[DFT-HSE06] Cu2HgSnTe4 (I-42m): theoretical band gap = 0.4 eV